Computed values

According to r2SCAN+rVV10 with HSE06 band edges, P63/mmc Sr(0001) on P63/mmc SrCuAs(11-20) (remark: this method failed a lab check: a barrier's change between two metals on one substrate) has a φBn of 0.508 eV and a φBp of 0.0168 eV.
At the r2SCAN+rVV10 with HSE06 band edges level, hexagonal Mg(0001) on a rhombohedral AlF3(0001) substrate (remark: this method failed a lab check: a barrier's change between two metals on one substrate) shows a φBn of 2.59 eV and a φBp of 8.15 eV.
At the r2SCAN with hybrid band edges level, amorphous Zr0.8Al0.2O1.9 on GaN (remark: a learned potential made the glass; this method failed a lab check: barrier for electrons) shows a conduction band offset of Zr0.8Al0.2O1.9 with respect to GaN of 1.66 eV.
According to r2SCAN+rVV10 with HSE06 band edges, rutile RuO2(110) on a tetragonal PdS(101) substrate (remark: this method failed a lab check: a barrier's change between two metals on one substrate) has a φBn of 0.0227 eV and a φBp of 0.859 eV.
According to r2SCAN+rVV10 with HSE06 band edges, bcc Mo(100) on a cubic Lu2O3(100) substrate (remark: this method failed a lab check: a barrier's change between two metals on one substrate) has a φBn of 1.45 eV and a φBp of 4.26 eV.
At the r2SCAN+rVV10 with HSE06 band edges level, perovskite Ti3AlC(100) on a tetragonal BiOCl(001) substrate (remark: this method failed a lab check: a barrier's change between two metals on one substrate) shows a φBn of -0.495 eV and a φBp of 3.86 eV.
At the r2SCAN+rVV10 with HSE06 band edges level, Ag(111) in contact with K-terminated cubic perovskite-type KMgF3(001) shows a φBn of 5.33 eV.
According to r2SCAN+rVV10 with HSE06 band edges, cubic HfN(100) on a zircon-type YVO4(110) substrate (remark: this method failed a lab check: a barrier's change between two metals on one substrate) has a φBn of 0.346 eV and a φBp of 4.11 eV.
At the r2SCAN+rVV10 with HSE06 band edges level, fcc Al(100) on a monoclinic ZnAs2(100) substrate (remark: this method failed a lab check: a barrier's change between two metals on one substrate) shows a φBn of 0.480 eV and a φBp of 0.400 eV.
At the r2SCAN+rVV10 with HSE06 band edges level, hexagonal TaB2(10-11) on a cubic SrCl2(111) substrate (remark: this method failed a lab check: a barrier's change between two metals on one substrate) shows a φBn of 2.57 eV and a φBp of 4.08 eV.
According to r2SCAN+rVV10 with HSE06 band edges, Pt(111) in contact with orthorhombic perovskite-type LaInO3(100) has a φBn of 2.36 eV.
At the r2SCAN+rVV10 with HSE06 band edges level, orthorhombic RuB2(110) on a tetragonal Ba2ZrO4(001) substrate (remark: this method failed a lab check: a barrier's change between two metals on one substrate) shows a φBn of 2.02 eV and a φBp of 2.59 eV.
At the r2SCAN+rVV10 with HSE06 band edges level, Fm-3m TiN(100) on I41/amd TaBO4(110) (remark: this method failed a lab check: a barrier's change between two metals on one substrate) shows a φBn of 0.710 eV and a φBp of 4.58 eV.
According to r2SCAN+rVV10 with HSE06 band edges, Ir(111) on NaCl(110) (rock salt structure) has a φBn of 3.11 eV.
According to r2SCAN+rVV10 with HSE06 band edges, P-6m2 MoC(10-11) on P42/n Ag4SiO4(101) (remark: this method failed a lab check: a barrier's change between two metals on one substrate) has a φBn of 0.463 eV and a φBp of 1.34 eV.
At the r2SCAN+rVV10 with HSE06 band edges level, TaN(11-20) (P-6m2) on a c-BN(110) substrate (remark: this method failed a lab check: a barrier's change between two metals on one substrate) shows a φBn of 3.90 eV and a φBp of 1.89 eV.